crystal & space group & functional & heat of formation [eV per atom] \\
\hline
Ruddlesden–Popper Cs$_2$SnI$_2$Cl$_2$ & - & r2SCAN+rVV10 & -1.6 \\
LuCoScSbI$_2$ & No. 160 & r2SCAN+rVV10 & -1.0 \\
In2GaAlP4 & I-4 & r2SCAN+rVV10 & -0.5 \\
Li$_2$SrO$_2$ & No. 164 & r2SCAN+rVV10 & -2.3 \\
Ti$_8$Si$_3$N$_{10}$ & No. 160 & r²SCAN & -1.6 \\
In$_2$AlP$_3$ & No. 36 & r²SCAN & -0.5 \\
Nb$_3$O$_4$(PO$_4$)$_2$F & No. 14 & r2SCAN+rVV10 & -2.8 \\
BaSc$_4$Ru$_3$Ge & No. 129 & r²SCAN & -0.7 \\
Pt$_9$Au$_5$GeB$_2$ & No. 157 & LDA & -0.1 \\
K$_2$BaO$_2$ & No. 164 & r2SCAN+rVV10 & -1.8 \\
Rb$_6$K$_2$Na$_3$InAl$_4$F$_{24}$ & No. 8 & r²SCAN & -3.4 \\
Sr$_5$Sc$_{12}$TeSe$_{24}$ & No. 2 & HSEsol & -1.9 \\
NASICON NaMo$_2$(PO$_4$)$_3$ & - & r2SCAN+rVV10 & -2.3 \\
Zr$_3$C$_2$Bi$_2$ & No. 166 & r²SCAN & -0.8 \\
HfGe3O8 & P2/c & r²SCAN & -2.2 \\
double perovskite Sr$_2$ZnUO$_6$ & - & r²SCAN & -3.0 \\